Calculations on nitrogen on the oxygen site with added hydrogen near the interface of a-SiO2 on a-InGaZnO4 (z = 3.0 Å into amorphous InGaZnO4, with z = 0 at interface 1) with HISS (remark: one site in one model; includes a wider rearrangement of the stack; an unsure charge correction; its depth differs with its charge; not checked against measurements) yield a binding energy (positive if bound) relative to a free H atom (charge +4 before and after) of 3.09 eV.

Calculations on an In atom (bonded to 5 O at 2.09 to 2.25 Å) in amorphous InZnO_x (In/Zn = 1/5) (non-defective cell, melt-quench realization 3) with DFT (r2SCAN) (remark: such values missed their lab check, which had only other elements; a learned potential made the glass; the sign means little, as η is near 1) yield a quadrupole coupling C_Q of ¹¹⁵In of 246 MHz and a field-gradient asymmetry η of 0.97.

With DFT-PBEsol, we obtain for rutile-phase TiO2 containing 1 Y and 1 P in place of Ti atoms per 16 formula units (lowest-energy configuration found, relaxed to zero stress, space group P1, parent rutile axes with a ≤ b) (remark: not checked against measurements; the rutile cell can't hold a distortion that may lower it; the cell is polar, so this may be a frozen ferroelectric's response; undoped rutile TiO2 comes out much too soft; includes local shifts around the defects) an ionic polarization from formal charges of 12.2 μC/cm².

Calculations on a C atom (in C4O4W; bonded to O and W; one of 4 alike) of the adsorbed product of the step W(CO)5* → W(CO)4* + CO* (earlier: W(CO)6 dissociates at its bond to CO) on bare Al(111) surface (adsorbed at an areal density of 0.91/nm²) with PBEsol ΔSCF on r2SCAN+rVV10 geometries (remark: its lab check passed, but had no case like this; the product may have lower forms) yield a core-level C 1s binding energy (from the Fermi level, calibrated to one measured line) of 285.96 eV.

With optB88-vdW on rev-vdW-DF2 geometries, we obtain for an ordered monolayer of the alkene C10H20 (Si-H* + R-CH=CH2 → Si-CH2CH2R*, R = octyl) on Si(110) with every atop Si site capped by one H atom (coverage 3.19 molecules nm⁻², 2 per surface cell) (remark: this kind of calculation missed its lab check; such changes were mostly too negative) a change in work function on coating (the step in the vacuum level, with no band bending) of -0.54 eV.

Calculations on substitutional W (WC) in diamond (C) (M_tot = 1 μ_B at q = +1, M_tot = 2 μ_B at q = 0) with DD-r2SCAN yield a mass-weighted displacement ΔQ between the charge states (+1/0) of 0.33 amu^½ Å and a largest displacement of an atom between the charge states (+1/0) of 0.02 Å.

Calculations on the dissociation of adsorbed PF2O into adsorbed PF2 and O on Rh(100) with r2SCAN+rVV10//rev-vdW-DF2 (remark: the same calculation in rev-vdW-DF2 missed its lab check) yield an activation barrier from the adsorbed reactant of 1.41 eV.

Calculations on Y migration by the vacancy mechanism in HfN (Fm-3m) (on Hf's site, paired with a vacancy of Hf) with DFT (r2SCAN) (remark: this method missed its lab check) yield an activation energy of diffusion at a fixed vacancy concentration of 4.64 eV.

With r2SCAN+rVV10, we obtain for the reaction Ge-Se + NH3 → Ge-NH2 + H-Se of one molecule with one Ge-Se bond in amorphous GeSe (at one 2.4 Å bond picked as typical, with the attacked Ge bonded to 2 Se and 2 Ge, and the leaving Se to 2 Ge at an angle of 96° to the bond, with the molecule beside it, before it reacts) (remark: a learned potential made the glass; other bonds change too) a Bader charge of the attacked Ge of 0.42 e, a Bader charge of the leaving Se of -0.56 e, a Bader charge of the molecule's N of -1.34 e and a Bader charge of the transferred H of 0.45 e.

Calculations on a free-standing 0.48 nm diameter [110] nanowire of OsSi (Pm-3m) (6 atoms per repeat, as Os3Si3) with DFT (r2SCAN) (remark: partly reconstructed from the ideal cut; another spin state competes) yield a computed band gap of 0.14 eV. As measured, undoped OsSi (P213) has a band gap of 0.34 eV (direct).

Calculations on a Nb-for-Si substitution (NbSi) in RhSi (Pnma) (chemical potentials bounded by the elemental phases or spontaneous vacancy formation, competing compounds not considered) with PBEsol on r2SCAN geometries (remark: not checked against measurements) yield a solution energy (Rh-rich, Nb from bulk Nb) of 0.90 eV and a solution energy (Si-rich, Nb from bulk Nb) of 2.67 eV.

Calculations on a C atom (in C7H19N2Sn; bonded to 3 H and C; one of 2 alike) of the adsorbed product of the step O-H* + Sn(iPr)(NMe2)3 → O-Sn(iPr)(NMe2)2* + HNMe2 on (0001) face of wurtzite-structure ZnO after hydroxylation, carrying 5.6 OH bridges per nm² (adsorbed at an areal density of 0.92/nm²) with HSE06 ΔSCF on r2SCAN+rVV10 geometries (remark: not checked against measurements; the slab has an unscreened polarization field; the product may have lower forms) yield a core-level C 1s binding-energy shift (relative to C bonded to 3 H and C in gaseous Sn(iPr)(NMe2)3) of -1.51 eV.